According to ωB97M-V//ωB97X-D3(BJ), the V(NH2) + O⁺ + 2e⁻ channel in the electron ionization of gas-phase VO(NH2) (remark: not checked against measurements) has a minimum energy thermochemically required for the reaction at 0 K of 19.94 eV.
At the CCSD(T)//ωB97X-D3(BJ) level, the gas-phase dissociative ionization e⁻ + Mo(OEt) → Mo⁺ + OEt + 2 e⁻ (remark: not checked against measurements; a structure keeps a stray imaginary mode) shows a minimum energy thermochemically required for the reaction at 0 K of 10.15 eV.
At the r2SCAN-D4//ωB97X-D3(BJ) level, dissociative electron attachment to gas-phase SiS yielding S⁻ and Si (remark: not checked against measurements) shows a minimum energy thermochemically required for the reaction at 0 K of 4.11 eV.
According to PBE0-D3(BJ)//ωB97X-D3(BJ), the gas-phase dissociative ionization e⁻ + Hf(NMe2)3(OEt) → Hf(NMe2)3⁺ + OEt + 2 e⁻ (remark: not checked against measurements; a structure keeps a stray imaginary mode) has a minimum energy thermochemically required for the reaction at 0 K of 10.28 eV.
At the r2SCAN-D4//ωB97X-D3(BJ) level, Cl⁻ formation from gaseous SbCl2 by electron-induced ion-pair dissociation, leaving SbCl⁺ (remark: not checked against measurements) shows a minimum energy thermochemically required for the reaction at 0 K of 8.17 eV.
At the B2GP-PLYP-D3(BJ)//ωB97X-D3(BJ) level, the F-loss channel forming SiHF2⁻ in DEA to gaseous SiHF3 (remark: not checked against measurements) shows a minimum energy thermochemically required for the reaction at 0 K of 5.34 eV.
According to r2SCAN-D4//ωB97X-D3(BJ), the Cl-loss channel forming SbBr2⁻ in DEA to gaseous SbClBr2 (remark: not checked against measurements; a ground state's spin is unsure) has a minimum energy thermochemically required for the reaction at 0 K of 1.32 eV.
According to B2GP-PLYP-D3(BJ)//ωB97X-D3(BJ), the gas-phase ionizing electron–SnFI2 collision yielding F + SnI2⁺ + 2e with the ion in a rearranged structure (remark: not checked against measurements) has a minimum energy thermochemically required for the reaction at 0 K of 11.71 eV.
According to ωB97M-V//ωB97X-D3(BJ), the gas-phase ion-pair formation e⁻ + SiH3(OMe) → SiH3⁻ + OCH3⁺ (rearranged) + e⁻ (remark: not checked against measurements) has a minimum energy thermochemically required for the reaction at 0 K of 10.41 eV.
At the r2SCAN-D4//ωB97X-D3(BJ) level, the gas-phase dissociative electron attachment e⁻ + MoO2Cl(OtBu) → MoOCl(OtBu) + O⁻ (remark: not checked against measurements) shows a minimum energy thermochemically required for the reaction at 0 K of 5.18 eV.
At the PBE0-D3(BJ)//ωB97X-D3(BJ) level, Cl⁻ formation from gaseous MoCl2Br by electron-induced ion-pair dissociation, leaving MoClBr⁺ (remark: not checked against measurements) shows a minimum energy thermochemically required for the reaction at 0 K of 8.94 eV.
According to r2SCAN-D4//ωB97X-D3(BJ), the Zn(O2CH) + Cl⁺ + 2e⁻ channel in the electron ionization of gas-phase ZnCl(O2CH) (remark: not checked against measurements) has a minimum energy thermochemically required for the reaction at 0 K of 17.38 eV.
At the CCSD(T)//ωB97X-D3(BJ) level, the reaction CF3I(g) + e⁻ → CF2I(g) + F⁻(g) (remark: not checked against measurements) shows a minimum energy thermochemically required for the reaction at 0 K of 1.78 eV.
At the B2GP-PLYP-D3(BJ)//ωB97X-D3(BJ) level, Cl⁻ formation from gaseous IrCl2(OH) by electron-induced ion-pair dissociation, leaving IrCl(OH)⁺ (remark: not checked against measurements; a ground state's spin is unsure) shows a minimum energy thermochemically required for the reaction at 0 K of 8.65 eV.
At the PBE0-D3(BJ)//ωB97X-D3(BJ) level, the gas-phase dissociative ionization e⁻ + CF3CF2CHF2 → n-C3F7 + H⁺ + 2 e⁻ (parent molecule: 1,1,1,2,2,3,3-heptafluoropropane) shows a minimum energy thermochemically required for the reaction at 0 K of 17.77 eV.
According to PBE0-D3(BJ)//ωB97X-D3(BJ), the gas-phase dissociative ionization e⁻ + NEt3 → CH3CHN(CH2CH3)2 + H⁺ + 2 e⁻ (parent molecule: triethylamine) has a minimum energy thermochemically required for the reaction at 0 K of 17.25 eV.